Computed values

Within DFT (PBEsol), α-CTa<sub>2</sub> in #164 is found to have a lattice constant a of 3.094 Å and a lattice constant c of 4.924 Å. In the lab, CTa2 (P-3m1) shows a = 3.104, c = 4.939 Å (anti-CdI2 type, neutron powder diffraction).

A Cr<sub>Mg</sub> center in rock-salt MgO (1 out of 27) was studied in r2SCAN meta-GGA, where its lattice constant a equals 4.213 Å, its mean distance from the doped site to its 6 nearest neighbours equals 2.150 Å and its change in volume per atom equals 0.596 %.

monoclinic S<sub>4</sub>Se<sub>4</sub>Sn<sub>3</sub>Ta in #6 was studied in r2SCAN+D3(BJ), where its lattice constant a equals 6.064 Å, its lattice constant b equals 7.499 Å, its lattice constant c equals 6.475 Å, its density equals 5.533 g/cm³, its mean distance to the nearest neighbour equals 2.543 Å and its β of the conventional cell equals 90.04 °.

Within r2SCAN meta-GGA, an Au<sub>Pb</sub> center (site 4 of 4) in trigonal Pb<sub>4</sub>SeSn<sub>2</sub>Te<sub>5</sub> in #156 (1 out of 12) is found to have a lattice constant a of 4.551 Å, a lattice constant c of 22.22 Å, a mean distance from the doped site to its 6 nearest neighbours of 3.131 Å and a change in volume per atom of -0.972 %.

Within r2SCAN meta-GGA, Cd substituting for Mg (site 3 of 3) in Mg2Pt3Al in Cmmm (1 in 12) is found to have a lattice constant a of 4.130 Å, a lattice constant b of 12.40 Å, a lattice constant c of 7.097 Å, a mean distance from the doped site to its 12 nearest neighbours of 2.862 Å and a change in volume per atom of 0.618 %.

Within r2SCAN meta-GGA, a Hg<sub>In</sub> center (site 1 of 5) in trigonal AlGa<sub>2</sub>In<sub>5</sub>N<sub>8</sub> in #156 (1 out of 20) is found to have a lattice constant a of 3.389 Å, a lattice constant c of 22.33 Å, a mean distance from the doped site to its 4 nearest neighbours of 2.242 Å and a change in volume per atom of 0.166 %.

orthorhombic ordered BaSe<sub>0.25</sub>Te<sub>0.75</sub> in #47 was studied in HSE06 hybrid DFT, where its lattice constant a equals 4.900 Å, its lattice constant b equals 6.959 Å and its lattice constant c equals 9.836 Å.

A Ba<sub>K</sub> center (site 1 of 2) in rhombohedral BiI<sub>6</sub>K<sub>2</sub>Rb in #146 (1 out of 8) was studied in r2SCAN meta-GGA, where its lattice constant a equals 8.727 Å, its lattice constant c equals 23.06 Å, its mean distance from the doped site to its 6 nearest neighbours equals 3.465 Å and its change in volume per atom equals 0.996 %.